Computed values

formula  space group  case  method  principal component of A(¹⁴N) with the smallest absolute value [MHz]  ¹⁴N HFC principal value A_ii (second largest in magnitude) [MHz]  A(¹⁴N) principal value (largest in magnitude) [MHz]  core-polarization correction to the ¹⁴N Fermi-contact hyperfine coupling [MHz]
β-Si₃N₄  #176  missing nitrogen atom paired with a silicon antisite on the nitrogen site (v(N)–Si(N)), charge +1, spin 1/2, on the N site with 3 Si at a mean 1.73 Å and the N site with 3 Si at a mean 1.74 Å, about C1 symmetry, nucleus: N with 3 Si at 1.74 to 1.79 Å, 4.32 Å from the atom with the most spin  HSE06 hybrid DFT  18.5  18.8  25.0  -1.51